{"compound": "gaseous PhOMe", "system": "name: anisole", "method": "B2GP-PLYP-D3(BJ)//ωB97X-D3(BJ)", "remark": "not checked against measurements; spin-contaminated; the ion is at best metastable", "anion vertical detachment energy (the anion is in loosely held pieces) [eV]": 2.63}
{"compound": "the aqueous cleavage of the Ge-Si bond of Ge(OSiH3)3-SiH3 (a cluster model of SiGe under its native oxide) by HF", "system": "3 further explicit waters, etchant at 1 mol/L, direct path with no adduct", "method": "PBE0-D3(BJ)/SMD//B3LYP-D4", "remark": "this method missed its lab check; the change with temperature is unreliable; ωB97M-V's barriers for Ge and SiGe are far above those from measured etch rates", "log10 of the Eyring rate per bond in s⁻¹ (80 °C, 1 mol/L of etchant)": -17.0}
{"compound": "beta-silicon nitride", "space_group": "P6_3/m", "system": "boron–phosphorus defect pair (B_Si–P_Si), charge 0, C1 symmetry, local vibrational mode: the 3rd highest of 6, mostly of atoms other than the defect's P and B, in a phonon gap", "method": "RPBE at r2SCAN's lattice", "remark": "its lab check passed, but had no case like this", "harmonic wavenumber [cm-1]": 813}
{"compound": "SiON wet-etch step in which HF cleaves the Si-O bond of the model cluster Si(NH2)2(OH)-OSiH3 in water", "system": "microsolvated by 3 extra waters, 1 mol/L etchant, associative route", "method": "PBE0-D3(BJ)/SMD//B3LYP-D4", "remark": "this method missed its lab check; probably overstates the barrier, as another protonated group would leave first", "Gibbs energy barrier at 25 °C (largest rise from the reactants or any minimum reached first) [kJ/mol]": 66.8, "log10 of the Eyring rate per bond in s⁻¹ (25 °C, 1 mol/L of etchant)": 1.1}